DFT results

compound & symmetry & system & method & result \\
\hline
MnRh4CuGa2 & P4/mmm, No. 123 & - & SCAN & density of states within about 0.2 eV of the Fermi level 0.742 states/eV per atom; spin polarisation near the Fermi level 36.20 %; largest spin moment on one atom 3.753 μB \\
1T-ZrTe2 & P-3m1 & +2% uniaxial strain along [11-20], other dimensions held & v2-sregTM & density of states within about 0.2 eV of the Fermi level 0.251 states/eV per atom; mean Fermi velocity 3.711 10⁵ m/s \\